We ran rev-vdW-DF2 on a nanosheet of hexagonal BN (space group P6̄m2, no. 187) (5 monolayers) and found that its mean electron mass is 0.54 m_e.
When BaCaRe2H18 (space group P-3m1) is calculated with PBE, the mean electron mass is 1.55 m_e.
When trigonal AlB₅P₅N (space group P31m, no. 157) is calculated with PBEsol+D3, the mean electron mass is 0.33 m_e.
When rhombohedral ZnSiO₃ (space group R32, no. 155) is calculated with revPBE+D3, the mean electron mass is 0.31 m_e.
We ran LDA+U on Al2TaVO8 (space group I-4) and found that its mean electron mass is 2.67 m_e.
We ran LDA on a nanosheet of monoclinic PbSeO₃ (space group P2₁/m, no. 11) (2 monolayers) (remark: doubtful) and found that its mean electron mass is 0.66 m_e.
When LaYAl2O6 (space group R32) is calculated with LDA, the mean electron mass is 1.51 m_e.
We ran PBE on a nanosheet of monoclinic WTeS (space group C2/m, no. 12) (1L nanosheet) and found that its mean electron mass is 0.62 m_e.